Calculated properties

crystal, symmetry, case, method, vacuum work function [eV]
V2MoFe, Fm-3m, "(110) surface, 4.1 Å film", DFT-LDA, 4.84
ScAuIn, P-6m2, "(11-20) surface, 9.3 Å film", DFT (r2SCAN), 4.42
hexagonal Au2Cu3In(10-10) surface, P-62m, 4.2 Å thick film, optPBE-vdW, 4.86
tetragonal TiFe2Al5(100) surface, I4/mmm, 9.8 Å thick film, r2SCAN+rVV10, 4.47
Ca6NiAs2, P-62m, "(10-10) surface, 6.8 Å film", DFT (PBEsol), 2.67
monoclinic Pd3Ni2(110) surface, C2/c, 8.2 Å thick film, DFT (r2SCAN), 4.73
Ta4NbC5, -, "(001) slab, roughly 9 Å in thickness, outermost Ta sites occupied by Hf", DFT (r2SCAN), 3.28
Hf2TaNi, P4/mmm, "(110) surface, 13.2 Å film", hybrid DFT (HSE06), 4.23
trigonal Zr2Ni3CuGa2(11-20) surface, P3m1, 8.2 Å thick film, DFT (r2SCAN), 4.31
YPd2Sn, -, "(110) film, about 7 Å thick, with Ni for the outermost Pd", DFT-LDA, 3.73
Hf2SSe3, -, "Sb_Se (site 1 of 3) in a sheet, substitution level 1/18", hybrid DFT (HSE06), 5.61
cubic LiZrRhPb(110) surface, F-43m, 6.9 Å thick film, DFT (r2SCAN), 3.19